Compound & Space group & System & Method & Result \\
\hline
Ni8Mn4OS11 & P6_3mc & gap: HSE06, wavelength: 193, period: 100, width: 30, height: 150 & r2SCAN with the gap of HSE06, with independent particles & n_film(193 nm) 2.43; film k at 193 nm 1.36 \\
Re2AgB3 & P-3m1 & gap: HSE06, wavelength: 193, period: 100, width: 30, height: 150 & r2SCAN+rVV10, with independent particles & n_film(193 nm) 2.02; film k at 193 nm 2.14 \\
CaY4ReIr2AlH24 & R3m & gap: G0W0, wavelength: 193, period: 100, width: 30, height: 150 & r2SCAN with the gap of G0W0@r2SCAN, with independent particles & n_film(193 nm) 3.00; film k at 193 nm 1.20 \\
Cu3Ti2Ta2O12 & Pn-3 & gap: HSE06, wavelength: 193, period: 100, width: 30, height: 200 & r2SCAN+U with the gap of HSE06, with independent particles & n_film(193 nm) 2.19; film k at 193 nm 1.16 \\
KBa11Ru3OsH24O3F & Pm & - & r2SCAN with the gap of HSE06, with independent particles & n_film(193 nm) 2.23 \\
GaHfNbO6 & I-4 & gap: HSE06, wavelength: 193, period: 100, width: 30, height: 150 & r2SCAN with the gap of HSE06, with independent particles & n_film(193 nm) 2.11; film k at 193 nm 1.13 \\
Ni6Fe3S8 & R3m & gap: HSE06, wavelength: 193, period: 100, width: 30, height: 150 & r2SCAN, with independent particles & n_film(193 nm) 1.99; film k at 193 nm 1.42 \\
Ti3P-type Ta3Ge & - & gap: HSE06, wavelength: 193, period: 100, width: 30, height: 150 & r2SCAN, with independent particles & n_film(193 nm) 2.20; film k at 193 nm 2.22 \\
CaIn2S4 & Cccm & gap: HSE06, wavelength: 193, period: 100, width: 30, height: 150 & r2SCAN with the gap of HSE06, with independent particles & n_film(193 nm) 2.63; film k at 193 nm 1.76 \\
InSb3O6 & C2 & gap: G0W0, wavelength: 193, period: 100, width: 30, height: 150 & r2SCAN+rVV10 with the gap of G0W0@r2SCAN, with independent particles & n_film(193 nm) 2.36; film k at 193 nm 1.13 \\
Pd5Au2O8 & P-1 & gap: own, wavelength: 193, period: 100, width: 30, height: 150 & r2SCAN with the gap of VASP's r2SCAN, with independent particles & n_film(193 nm) 1.92; film k at 193 nm 1.63 \\
FePdAs & P2_1/m & gap: HSE06, wavelength: 193, period: 100, width: 30, height: 150 & r2SCAN, with independent particles & n_film(193 nm) 1.75; film k at 193 nm 1.93 \\